{"compound": "film of SiO₂ on (110) Si₀.₇₅Ge₀.₂₅ fully strained to Si", "system": "interstitial H (charge +1; 4.9 Å into the amorphous SiO2 from the interface; nearest its centre are H at 0.0 Å, O at 1.0 Å and O at 1.6 Å) in a stack", "method": "PBEsol on HSE06 geometries", "remark": "atoms' shifts narrowly missed their lab check; one small model of the interface", "initial-state O 1s binding-energy shift caused by the defect (one atom 1.0 Å from the defect's centre) [eV]": 4.15, "initial-state O 1s binding-energy shift caused by the defect (one atom 1.6 Å from the defect's centre) [eV]": 1.58, "initial-state Si 2p binding-energy shift caused by the defect (one atom 2.4 Å from the defect's centre) [eV]": 1.95, "initial-state O 1s binding-energy shift caused by the defect (one atom 2.4 Å from the defect's centre) [eV]": 1.41, "initial-state Si 2p binding-energy shift caused by the defect (one atom 2.5 Å from the defect's centre) [eV]": 0.92, "initial-state Si 2p binding-energy shift caused by the defect (one atom 2.7 Å from the defect's centre) [eV]": 0.90}
{"compound": "SiO₂-covered 4H-SiC(11-20)", "system": "O vacancy (charge 0; 3.1 Å into the amorphous SiO2 from the interface; nearest its centre are Si at 1.1 Å, Si at 1.5 Å and O at 1.8 Å) in a stack", "method": "PBEsol on HSE06 geometries", "remark": "atoms' shifts narrowly missed their lab check; one small model of the interface", "initial-state O 1s binding-energy shift caused by the defect (one atom 3.8 Å from the defect's centre) [eV]": -0.11, "initial-state Si 2p binding-energy shift caused by the defect (mean over 2 atoms 3.9 Å from the defect's centre) [eV]": 0.04}
{"compound": "Al₂O₃-covered 4H-SiC(0001)", "system": "O vacancy (charge -2; 1.8 Å into the amorphous Al2O3 from the interface at the C face (000-1) of 4H-SiC; nearest its centre are Al at 1.2 Å, Al at 1.8 Å and Al at 2.0 Å) in a stack", "method": "PBEsol on HSE06 geometries", "remark": "atoms' shifts narrowly missed their lab check; one small model of the interface", "initial-state O 1s binding-energy shift caused by the defect (one atom 3.4 Å from the defect's centre, the lower in value of 2 sorts there) [eV]": -1.57, "initial-state O 1s binding-energy shift caused by the defect (one atom 3.4 Å from the defect's centre, the higher in value of 2 sorts there) [eV]": -0.68, "initial-state C 1s binding-energy shift caused by the defect (one atom 3.4 Å from the defect's centre, the lower in value of 2 sorts there) [eV]": -0.94, "initial-state C 1s binding-energy shift caused by the defect (one atom 3.4 Å from the defect's centre, the higher in value of 2 sorts there) [eV]": -0.66, "initial-state Al 2p binding-energy shift caused by the defect (one atom 3.5 Å from the defect's centre) [eV]": -1.00}
{"compound": "a-HfO₂-coated WS₂ monolayer", "system": "O vacancy (charge +2; 6.2 Å into the amorphous HfO2 from the interface; nearest its centre are O at 2.3 Å, O at 2.3 Å and O at 2.4 Å) in a stack", "method": "PBEsol on HSE06+D3(BJ) geometries", "remark": "atoms' shifts narrowly missed their lab check; one small model of the interface; includes a wider rearrangement of the stack", "initial-state O 1s binding-energy shift caused by the defect (one atom 2.3 Å from the defect's centre, the lower in value of 2 sorts there) [eV]": -0.24, "initial-state O 1s binding-energy shift caused by the defect (one atom 2.3 Å from the defect's centre, the higher in value of 2 sorts there) [eV]": 0.53, "initial-state O 1s binding-energy shift caused by the defect (one atom 2.4 Å from the defect's centre) [eV]": 0.54, "initial-state Hf 4f binding-energy shift caused by the defect (one atom 2.4 Å from the defect's centre) [eV]": 0.73, "initial-state O 1s binding-energy shift caused by the defect (one atom 2.5 Å from the defect's centre) [eV]": 0.41, "initial-state O 1s binding-energy shift caused by the defect (one atom 2.7 Å from the defect's centre, the lower in value of 2 sorts there) [eV]": 0.30}
{"compound": "SiO2 on Si0.5Ge0.5(001) strained to Si", "system": "O vacancy (charge 0; 5.6 Å into the amorphous SiO2 from the interface; nearest its centre are Si at 1.3 Å, Si at 1.4 Å and O at 2.3 Å) in a stack", "method": "PBEsol on HSE06 geometries", "remark": "atoms' shifts narrowly missed their lab check; one small model of the interface; the alloy is an ordered stand-in", "initial-state O 1s binding-energy shift caused by the defect (one atom 2.6 Å from the defect's centre) [eV]": 0.05, "initial-state Si 2p binding-energy shift caused by the defect (one atom 3.6 Å from the defect's centre) [eV]": 0.14, "initial-state O 1s binding-energy shift caused by the defect (one atom 3.6 Å from the defect's centre) [eV]": -0.03, "initial-state Si 2p binding-energy shift caused by the defect (one atom 3.9 Å from the defect's centre) [eV]": 0.00, "initial-state O 1s binding-energy shift caused by the defect (mean over 2 atoms 3.9 Å from the defect's centre) [eV]": 0.04, "initial-state O 1s binding-energy shift caused by the defect (one atom 4.0 Å from the defect's centre) [eV]": 0.08}
{"compound": "orthorhombic Hf0.5Zr0.5O2 between TiN(111) electrodes with 5.6 more O per nm²", "system": "Si on Hf's site (2.0 Å into the orthorhombic Hf0.5Zr0.5O2 from the electrode's outer plane that the polarization points towards; nearest its centre are Si at 0.0 Å, O at 1.7 Å and O at 1.8 Å) in a stack", "method": "PBEsol on r2SCAN geometries", "remark": "atoms' shifts narrowly missed their lab check; one small model of the interface; the oxide has a head-to-head domain wall; includes a wider rearrangement of the stack; atoms move off their sites", "initial-state O 1s binding-energy shift caused by the defect (one atom 3.4 Å from the defect's centre) [eV]": -0.66, "initial-state Zr 3d binding-energy shift caused by the defect (one atom 3.4 Å from the defect's centre) [eV]": 0.18, "initial-state O 1s binding-energy shift caused by the defect (one atom 3.5 Å from the defect's centre) [eV]": -0.26, "initial-state Hf 4f binding-energy shift caused by the defect (one atom 3.6 Å from the defect's centre) [eV]": -0.20}
{"compound": "all-amorphous Hf₀.₅Zr₀.₅O₂-on-SiO₂ stack", "system": "O vacancy (charge +2; 3.1 Å into the amorphous SiO2 from the interface; nearest its centre are O at 1.2 Å, O at 1.7 Å and Si at 2.0 Å) in a stack", "method": "PBEsol on HSE06 geometries", "remark": "atoms' shifts narrowly missed their lab check; one small model of the interface; includes a wider rearrangement of the stack", "initial-state O 1s binding-energy shift caused by the defect (one atom 1.2 Å from the defect's centre) [eV]": 0.45, "initial-state O 1s binding-energy shift caused by the defect (one atom 1.7 Å from the defect's centre) [eV]": 2.04, "initial-state Si 2p binding-energy shift caused by the defect (one atom 2.0 Å from the defect's centre) [eV]": 1.91, "initial-state Si 2p binding-energy shift caused by the defect (one atom 2.1 Å from the defect's centre) [eV]": 0.39, "initial-state O 1s binding-energy shift caused by the defect (one atom 2.6 Å from the defect's centre) [eV]": 0.37, "initial-state Si 2p binding-energy shift caused by the defect (one atom 2.7 Å from the defect's centre) [eV]": 0.46}
{"compound": "all-amorphous Al₂O₃-on-SiO₂ stack", "system": "O vacancy with added 2 H (charge +2; 0.4 Å into the amorphous Al2O3 from the interface; nearest its centre are H at 0.7 Å, H at 1.4 Å and O at 1.8 Å) in a stack", "method": "PBEsol on HSE06 geometries", "remark": "atoms' shifts narrowly missed their lab check; one small model of the interface; includes a wider rearrangement of the stack", "initial-state O 1s binding-energy shift caused by the defect (one atom 2.8 Å from the defect's centre) [eV]": 1.11, "initial-state Al 2p binding-energy shift caused by the defect (one atom 2.9 Å from the defect's centre) [eV]": 2.13, "initial-state O 1s binding-energy shift caused by the defect (one atom 3.1 Å from the defect's centre) [eV]": 1.07, "initial-state O 1s binding-energy shift caused by the defect (one atom 3.2 Å from the defect's centre, the lower in value of 2 sorts there) [eV]": 1.24, "initial-state O 1s binding-energy shift caused by the defect (one atom 3.2 Å from the defect's centre, the higher in value of 2 sorts there) [eV]": 1.44, "initial-state Al 2p binding-energy shift caused by the defect (one atom 3.2 Å from the defect's centre) [eV]": 1.20}